Simulation summary

- lonsdaleite (C): GW (G₀W₀@LDA) calculated direct gap E_g,dir 6.755 eV; vs experimental value: C (diamond, Fd-3m): smallest direct gap 7.12 eV (natural diamond, onset of direct absorption, optical absorption)
- In4SeS3 (Pm): DFT (PBE) (remark: doubtful: it relaxed to a cell whose proportions differ from the given one's by over 8%) calculated direct gap E_g,dir 1.601 eV
- ordered AlTe0.25Se0.25S0.5 (P3m1): r2SCAN+rVV10 calculated direct gap E_g,dir 1.664 eV
- SiGe5 (I-4m2), under 4.5 GPa pressure: DFT (PBEsol) calculated direct gap E_g,dir 0.386 eV
- ordered LiTa0.5Nb0.5O3 (R-3), ε_biax = +4.5% in the (0001) plane, all other strains zero: PBE0@PBE calculated direct gap E_g,dir 5.313 eV
- AlOCl, isolated sheet, at the lattice parameters of VOCl: HSE06 hybrid DFT calculated direct gap E_g,dir 7.109 eV
- ordered Sc0.6In0.4N (I4/mmm), uniaxial strain ∥ [001]: +0.75%: DFT-LDA calculated direct gap E_g,dir 0.476 eV
- ordered Mg0.5Cd0.5Te (R3m): DFT (PBEsol) calculated direct gap E_g,dir 1.371 eV
- ordered SrZr0.5Ti0.5O3 (P4/mmm), under 6 GPa pressure: PBE0 calculated direct gap E_g,dir 4.793 eV
- T2-MgAl2C2 (P-3m1), biaxially strained by -1.2% in the (0001) plane: HSE06@PBE calculated direct gap E_g,dir 3.891 eV
- HfO2 (P42/nmc), -1% biaxial strain in the (110) plane: HSE06@PBE calculated direct gap E_g,dir 6.499 eV; vs experimental value: unstrained HfO2 (phase not stated): smallest direct gap 5.9 eV
- sinoite (Si2N2O), ε_biax = -4.5% in the (010) plane, all other strains zero: DFT (PBEsol) calculated direct gap E_g,dir 5.816 eV